Simulation summary

the aqueous reaction HF + Hf(OH)3(OHfF3) → HfF4 + Hf(OH)4, undissociated molecules at 1 mol/L in pure water, no explicit solvent by PBE0-D3(BJ)/SMD//B3LYP-D4 (remark: checked against only a few measurements; the continuum hydrates HF too weakly) -> reaction Gibbs energy Δ$_{r}$G at 25 °C -28.8 kJ/mol
aqueous reaction C2H12O4Si4 (SMILES C[Si]1(C)O[SiH2]O[SiH2]O[SiH2]O1) + HF → SiF(CH3)2(OSiH2OSiH2OSiH2OH), un-ionized molecules at 1 M in pure water, without explicit solvation by PBE0-D3(BJ)/SMD//B3LYP-D4 (remark: checked against only a few measurements; the continuum hydrates HF too weakly) -> reaction Gibbs energy Δ$_{r}$G at 25 °C -6.8 kJ/mol
the aqueous reaction H2O2 + Si(OH)(NHSiH3)3 → SiH3(NH2) + Si(OH)(OOH)(NHSiH3)2, undissociated molecules at 1 mol/L in pure water, no explicit solvent by ωB97M-V/SMD//B3LYP-D4 (remark: checked against only a few measurements) -> reaction Gibbs energy Δ$_{r}$G at 25 °C -16.9 kJ/mol, electronic energy of reaction -12.1 kJ/mol
the aqueous reaction SiF3(SiH2PH2) + H2O2 → SiF3(OSiH2PH2) + H2O, undissociated molecules at 1 mol/L in pure water, no explicit solvent by ωB97M-V/SMD//B3LYP-D4 (remark: checked against only a few measurements) -> reaction Gibbs energy Δ$_{r}$G at 25 °C -536.4 kJ/mol, electronic energy of reaction -554.1 kJ/mol
the aqueous reaction HF + H12Si6 (SMILES [SiH2]1[SiH2][SiH2][SiH2][SiH2][SiH2]1) → SiH2F(SiH2SiH2SiH2SiH2SiH3), undissociated molecules at 1 mol/L in pure water, no explicit solvent by LC-ωPBE-D3(BJ)/SMD//B3LYP-D4 (remark: checked against only a few measurements; the continuum hydrates HF too weakly) -> reaction Gibbs energy Δ$_{r}$G at 25 °C -57.6 kJ/mol
process HF + TiF$_{3}$(OSi(OH)$_{3}$) → Si(OH)$_{4}$ + TiF$_{4}$ in the aqueous phase, un-ionized molecules at 1 M in pure water, without explicit solvation by DLPNO-CCSD(T)/CBS//B3LYP-D4 plus ωB97M-V/SMD solvation (remark: checked against only a few measurements; the continuum hydrates HF too weakly) -> reaction Gibbs energy Δ$_{r}$G at 25 °C -21.6 kJ/mol
the aqueous reaction CH3C(O)OOH + SiF3(AsH2) → CH3COOH + SiF3(OAsH2), undissociated molecules at 1 mol/L in pure water, no explicit solvent by LC-ωPBE-D3(BJ)/SMD//B3LYP-D4 (remark: checked against only a few measurements) -> reaction Gibbs energy Δ$_{r}$G at 25 °C -387.8 kJ/mol
aqueous reaction H3PO4 + H8O7Si5 (SMILES O[Si]12O[SiH2]O[SiH](O[SiH2]O1)O[SiH2]O2) → H2O + H9O10PSi5 (SMILES O=P(O)(O)O[Si]12O[SiH2]O[SiH](O[SiH2]O1)O[SiH2]O2), un-ionized molecules at 1 M in pure water, without explicit solvation by ωB97M-V/C-PCM//B3LYP-D4 (remark: checked against only a few measurements) -> reaction Gibbs energy Δ$_{r}$G at 25 °C 17.2 kJ/mol